First-principles data

[transition-state theory on rev-vdW-DF2//r²SCAN+rVV10] a-Si3N4 with 4.3 NH2/nm² and 4.3 NH/nm², reaction RuCpEt(CO)2 → RuC9H10O2* (in which the surface's Si-N bond parts; RuCpEt(CO)2 = dicarbonyl(cyclopentadienyl)(ethyl)ruthenium), 1.16 nm² supercell, gas pressure 10 Pa (remark: this method missed its lab check on sticking probabilities; its edge-sharing tetrahedra may be unusually reactive; one patch of a glass that a learned potential made; the slab has a lower form): Arrhenius parameter Ea for the rate constant from the adsorbed state at 250 °C = 1.07 eV, log10(k/s⁻¹) from the adsorbed state at 250 °C = 0.8, log kb (base 10, backward reaction, s⁻¹) at 250 °C = 2.3, log10 of the forward rate per site in s⁻¹ at 250 °C, ignoring the reverse reaction = -7.0
[B2GP-PLYP-D3(BJ)//ωB97X-D3(BJ)] the gas-phase dissociative electron attachment e⁻ + CoCl2(tmeda) → CoCl(tmeda) + Cl⁻, tmeda: tetramethylethylenediamine (remark: not checked against measurements): 0 K thermochemical threshold energy = 0.48 eV